{"formula": "LaNiIn4", "sg": "Pmma, orthorhombic", "xc": "r2SCAN meta-GGA", "states at the Fermi level [per eV per atom]": 0.60}
{"formula": "Sr3Ag2Sn", "sg": "Cmmm, orthorhombic", "xc": "r2SCAN meta-GGA", "states at the Fermi level [per eV per atom]": 0.34}
{"formula": "WIr2Zn2", "sg": "Cmmm, orthorhombic", "xc": "r2SCAN meta-GGA", "states at the Fermi level [per eV per atom]": 0.39}
{"formula": "Ba2Pd3ZnGe4", "sg": "P-4m2, tetragonal", "xc": "r2SCAN meta-GGA", "states at the Fermi level [per eV per atom]": 0.49}
{"formula": "V5W5Si6", "sg": "Cm, monoclinic", "xc": "r2SCAN meta-GGA", "states at the Fermi level [per eV per atom]": 0.63}
{"formula": "In3SnSe4", "sg": "I4/mmm, tetragonal", "xc": "r²SCAN+rVV10", "states at the Fermi level [per eV per atom]": 0.42}
{"formula": "pilsenite (Bi4Te3)", "sg": "R-3m, rhombohedral", "xc": "r²SCAN+rVV10", "states at the Fermi level [per eV per atom]": 0.020}
{"formula": "MnRhPdPt", "sg": "Pmmm, orthorhombic", "xc": "r2SCAN meta-GGA", "states at the Fermi level [per eV per atom]": 0.84}
{"formula": "SrCaRhZn", "sg": "R3m", "xc": "r²SCAN+rVV10", "states at the Fermi level [per eV per atom]": 0.75}
{"formula": "Ag4AsSe5", "sg": "I4, tetragonal", "xc": "r2SCAN meta-GGA", "states at the Fermi level [per eV per atom]": 0.53}
{"formula": "HfRuSn", "sg": "Pnma, orthorhombic", "xc": "r2SCAN meta-GGA", "states at the Fermi level [per eV per atom]": 0.19}
{"formula": "Sc2Mg3Au2Zn", "sg": "P-4m2, tetragonal", "xc": "r2SCAN meta-GGA", "states at the Fermi level [per eV per atom]": 0.47}
{"formula": "ScNi2Si2", "sg": "P4/nmm", "xc": "r2SCAN meta-GGA", "states at the Fermi level [per eV per atom]": 0.51}
{"formula": "Pt3In2Sb", "sg": "Cmcm", "xc": "r2SCAN meta-GGA", "states at the Fermi level [per eV per atom]": 0.37}
{"formula": "RhAu2Zn", "sg": "P4/mmm, tetragonal", "xc": "r2SCAN meta-GGA", "states at the Fermi level [per eV per atom]": 0.51}
{"formula": "Ca2Ag7Zn", "sg": "P-4m2, tetragonal", "xc": "r2SCAN meta-GGA", "states at the Fermi level [per eV per atom]": 0.39}
{"formula": "Sr4Zn3In", "sg": "I4/mmm, tetragonal", "xc": "r2SCAN meta-GGA", "states at the Fermi level [per eV per atom]": 0.57}
{"formula": "YAu3", "sg": "Pm-3n, cubic", "xc": "r2SCAN meta-GGA", "states at the Fermi level [per eV per atom]": 0.12}
{"formula": "MoPd3Pt3", "sg": "P63/m", "xc": "r2SCAN meta-GGA", "states at the Fermi level [per eV per atom]": 0.65}
{"formula": "CsCl-type GdRh", "xc": "r2SCAN meta-GGA", "states at the Fermi level [per eV per atom]": 0.41}
{"formula": "Sc2AgGa3", "sg": "Fmmm, orthorhombic", "xc": "r2SCAN meta-GGA", "states at the Fermi level [per eV per atom]": 0.55}
{"formula": "Y5In2Bi2", "sg": "Cmce, orthorhombic", "xc": "r²SCAN+rVV10", "states at the Fermi level [per eV per atom]": 0.40}
{"formula": "Ba4IrGa3", "sg": "Pmm2, orthorhombic", "xc": "r2SCAN meta-GGA", "states at the Fermi level [per eV per atom]": 0.79}
{"formula": "Hf2ZrZnN", "sg": "Cmcm", "xc": "r2SCAN meta-GGA", "states at the Fermi level [per eV per atom]": 0.68}